Q: What does ωB97X-D3(BJ) give for gas-phase ligand exchange between MoI4 and AlCl3 to form MoClI3 and AlCl2I?
A: The internuclear separation of the reacting Mo–I bond in the first reactant is 2.53 Å, the first-reactant Mayer bond order for the Mo–I bond that undergoes reaction is 1.28, the Hirshfeld charge of Mo in the first reactant is 0.34 e, the d(Al–Cl) of the reacting bond in the second reactant is 2.07 Å, the Mayer bond order in reactant 2 of the Al–Cl bond involved in the reaction is 1.27 and the Hirshfeld atomic charge q(Al) in the second reactant is 0.54 e.